WNiBe (Pnma) | r2SCAN | ΔH_f: -0.19 eV/atom
ZrMnAl (P63/mmc) | r2SCAN | ΔH_f: -0.37 eV/atom
Li2GeC3Br4 (P3m1) | r2SCAN+rVV10 | ΔH_f: -0.81 eV/atom
LiNiFeV2O8 (P-1) | r2SCAN | ΔH_f: -2.15 eV/atom
α-lead(II) fluoride (Pnma) | r2SCAN | ΔH_f: -2.53 eV/atom; vs experimental value: formation enthalpy = -677 kJ/mol, or -2.34 eV/atom (orthorhombic)
Rh3Se8 (R-3) | r2SCAN | ΔH_f: -0.46 eV/atom
Mn2Co2Ga (R-3m) | r2SCAN | ΔH_f: -0.18 eV/atom
NaCrTe2 (R-3m) | PBE | ΔH_f: -0.50 eV/atom
Rh2UO6 (P-31m) | r2SCAN+U | ΔH_f: -1.94 eV/atom
stibnite (antimony sulfide) | PBE | ΔH_f: -0.27 eV/atom; vs experimental value: formation enthalpy = -36 kcal/mol (298 K)
Cu2Mn2O5 (C2/m) | r2SCAN | ΔH_f: -1.47 eV/atom
Cr4Pt3Ge (P4/mmm) | PBE | ΔH_f: -0.28 eV/atom